Simulation summary

GeH₂(GeH₃)-H + CH3CO3H reaction (Ge–H oxidation in water, Ge cluster model), oxidation in a single elementary step, 1 molar etchant, 3 more waters included explicitly by ωB97M-V/C-PCM//B3LYP-D4 (remark: this method missed its lab check; the change with temperature is unreliable; B3LYP-D4 and ωB97M-V disagree, so the saddle may be misplaced; probably too high, as this functional overestimates saddles with a long O-O bond; ωB97M-V's barriers for Ge and SiGe are far above those from measured etch rates) => log10 of the reaction rate per bond in 1/s from the Eyring equation at 80 °C with 1 M etchant -10.0
Si–N bond cleavage by HF₂⁻ at Si(NH₂)₂-NH in the Si(NH₂)₂NH(SiH₂NH)₂ ring (silicon nitride cluster model) in aqueous solution, 3 extra explicit H2O, [etchant] = 1 M, associative pathway by r2SCAN-D4/SMD//B3LYP-D4 (remark: this method missed its lab check; the change with temperature is unreliable; ωB97M-V's Si-N barriers are far below those from measured etch rates) => log10 of the reaction rate per bond in 1/s from the Eyring equation at 80 °C with 1 M etchant 6.2
the aqueous cleavage of the Si-N bond of Si(NH2)2(OH)-NHSiH3 (a cluster model of silicon nitride) by F⁻, 3 further explicit waters, etchant at 1 mol/L, associative path by r2SCAN-D4/SMD//B3LYP-D4 (remark: this method missed its lab check; the change with temperature is unreliable; ωB97M-V's Si-N barriers are far below those from measured etch rates) => log10 of the reaction rate per bond in 1/s from the Eyring equation at 80 °C with 1 M etchant 2.5
the aqueous cleavage of the Si-N bond of Si(OH)3-NH2 (a cluster model of silicon nitride) by OH⁻, 4 further explicit waters, etchant at 1 mol/L, associative path by PBE0-D3(BJ)/SMD//B3LYP-D4 (remark: this method missed its lab check; the change with temperature is unreliable; ωB97M-V's Si-N barriers are far below those from measured etch rates) => log10 of the reaction rate per bond in 1/s from the Eyring equation at 80 °C with 1 M etchant 4.7
aqueous etch step in which water, assisted by HF, cleaves the Si-Si bond of the Si cluster model Si(SiH₃)₂(OH)-SiH₃, 3 extra explicit H2O, [etchant] = 1 M, associative pathway by PBE0-D3(BJ)/SMD//B3LYP-D4 (remark: this method missed its lab check; the change with temperature is unreliable) => log10 of the reaction rate per bond in 1/s from the Eyring equation at 80 °C with 1 M etchant -7.6
cleavage of the Si–N bond of the silicon nitride cluster model Si(OH)₃-NH₂ by H₃PO₄ in aqueous solution, 2 extra explicit H2O, [etchant] = 1 M, associative pathway by ωB97M-V/C-PCM//B3LYP-D4 (remark: this method missed its lab check; the change with temperature is unreliable; ωB97M-V's Si-N barriers are far below those from measured etch rates) => log10 of the reaction rate per bond in 1/s from the Eyring equation at 80 °C with 1 M etchant 9.2, log10 of the reaction rate per bond in 1/s from the Eyring equation at 160 °C with 1 M etchant 10.0
H₃PO₄-mediated Ga–P bond scission in the GaP model cluster Ga(OH)₂(H₂O)-PH₂ in water, 3 additional explicit waters, etchant concentration 1 mol/L, via initial coordination of the entering group to the metal by ωB97M-V/C-PCM//B3LYP-D4 (remark: this method missed its lab check; the change with temperature is unreliable; the metal has fewer neighbors than in many solids, so may react far more easily than its film; the metal may hold too few waters; ωB97M-V's barriers on metals are below measured ones) => log10 of the reaction rate per bond in 1/s from the Eyring equation at 80 °C with 1 M etchant 0.2, log10 of the reaction rate per bond in 1/s from the Eyring equation at 160 °C with 1 M etchant 2.5
Si-Ge oxidation reaction of SiH(SiH₃)₂-GeH₃ (a molecular model of SiGe) with aqueous peroxyacetic acid, oxidation in a single elementary step, 1 molar etchant, 3 more waters included explicitly by LC-ωPBE-D3(BJ)/SMD//B3LYP-D4 (remark: this method missed its lab check; the change with temperature is unreliable; ωB97M-V's barriers for Ge and SiGe are far above those from measured etch rates) => log10 of the reaction rate per bond in 1/s from the Eyring equation at 80 °C with 1 M etchant -10.3